CuIn$_{3}$Sb$_{2}$Te$_{2}$ in P-4m2 | HSE06 | formation energy per atom -0.32 eV atom⁻¹
Hf$_{3}$GeO$_{8}$ in I-42m, interstitial Fe ($\mathrm{Fe_{i}}$) | the study of a defect (r2SCAN, against HSE06's band edges) | ΔH$_{f}$ of the defect at E$_{F}$ = E$_{VBM}$ + E$_{g}$/2 in its most favorable growth limit 3.55 eV | interstitial formation energy at mid-gap (elemental reference) 3.44 eV
potassium cadmium tin oxide (K$_{2}$CdSnO$_{4}$) in Pmn2$_{1}$ | a fit to the RPA's screening (on r2SCAN's bands) | inverse screening radius 1.29 Å⁻¹
pseudowollastonite-type SrGeO3 in C2/c, (10-1) surface | r2SCAN | electron affinity χ from a semilocal functional 3.15 eV | semilocal ionization energy 7.28 eV
Zr$_{6}$Co$_{7}$Al$_{16}$ intermetallic in Fm-3m | r2SCAN | shear elastic modulus 101 GPa | Young's modulus of elasticity 244 GPa
platinum lead silicide (Pt$_{5}$PbSi) in P4/mmm | PBEsol | bulk modulus B$_{0}$ 211 GPa
Ta(NS$_{2}$)$_{8}$(AsF$_{6}$)$_{7}$F$_{6}$ in C2/m | rev-vdW-DF2 | calculated E$_{gap}$ 2.42 eV
strontium iridium oxide (Sr$_{3}$Ir$_{2}$O$_{7}$) in P2/c, (100) surface | r2SCAN | ionization energy 2.16 eV
HoMnAl intermetallic in Imma | r2SCAN | shear elastic modulus 53 GPa | Young's modulus of elasticity 128 GPa
zinc beryllium sulfide (ZnBeS$_{2}$) in R3m | r2SCAN | mean atomic volume 17.0 A^3/atom
Mo3Al2N in P4132, (100) surface | r2SCAN | surface energy γ 2.11 J m-2
BaGa$_{2}$GeS$_{6}$ in P1, (21-3) surface | r2SCAN+rVV10 (remark: from the mean of two faces 0.4 eV apart; a learned potential puts a cut that couldn't be used 0.18 J/m² lower) | electron affinity χ from a semilocal functional 3.60 eV | semilocal ionization energy 6.64 eV